We ran mBEEF on TaMo₆ (space group I4/mmm, No. 139) (remark: doubtful: it includes the strain energy of another functional's geometry) and found that its formation energy from the elements is -0.1 eV atom⁻¹. We ran PET-OMAD-S (machine-learned potential) on Zn₄HgSeTe₄ (space group I4mm, No. 107) and found that its formation energy from the elements is -0.2 eV atom⁻¹. When NaSrHfNbO₆ (space group P4/nmm, No. 129) is calculated with HSE, the formation energy from the elements is -3.1 eV atom⁻¹. We ran PET-OMat-S (machine-learned potential) on Ti₂MoSeTe₅ (space group Cm, No. 8) (remark: doubtful: it includes the strain energy of another functional's geometry) and found that its formation energy from the elements is -0.5 eV atom⁻¹. When SnBiO₄ (space group I-4m2, No. 119) is calculated with LAK (remark: doubtful: it includes the strain energy of another functional's geometry), the formation energy from the elements is -1.4 eV atom⁻¹. When Ga₁₃P₂ (space group R-3m, No. 166) is calculated with GGA-PBEsol, the formation energy from the elements is 0.1 eV atom⁻¹. When Ba₂Zn₂Ge (space group C2/c, No. 15) is calculated with GGA-PBEsol, the formation energy from the elements is -0.3 eV atom⁻¹. We ran BEEF-vdW on Fe₅Co₂Pt₂Ni (space group P4mm, No. 99) (remark: doubtful: it includes the strain energy of another functional's geometry) and found that its formation energy from the elements is -0.1 eV atom⁻¹. We ran r²SCAN on PtAu₃Pd₃Al (space group C2/c, No. 15) and found that its formation energy from the elements is -0.3 eV atom⁻¹. We ran optB88-vdW on Pb₂H₄O₂SSe (space group Pc, No. 7) (remark: doubtful: it includes the strain energy of another functional's geometry) and found that its formation energy from the elements is -0.3 eV atom⁻¹. When LaAg₂Sn₂ (space group I4/mmm, No. 139) is calculated with SCAN+rVV10, the formation energy from the elements is -0.5 eV atom⁻¹. When CCl3F3Pb (space group C2/m) is calculated with LDA (remark: doubtful: it includes the strain energy of another functional's geometry), the formation energy from the elements is -1.1 eV atom⁻¹. We ran TPSS on Sn₄SSe₂Te (space group I-4m2, No. 119) (remark: doubtful: it includes the strain energy of another functional's geometry) and found that its formation energy from the elements is -0.4 eV atom⁻¹. When BaRh₂Sn (space group P6₃/mmc, No. 194) is calculated with MACE-MPA-0 (machine-learned potential), the formation energy from the elements is -0.4 eV atom⁻¹. We ran GGA-PBEsol on NbZrVS₆ (space group P3m1, No. 156) (remark: doubtful: it includes the strain energy of another functional's geometry) and found that its formation energy from the elements is -1.2 eV atom⁻¹. When Sr₂LaTaO₆ (space group R-3, No. 148) is calculated with r²SCAN, the formation energy from the elements is -3.4 eV atom⁻¹.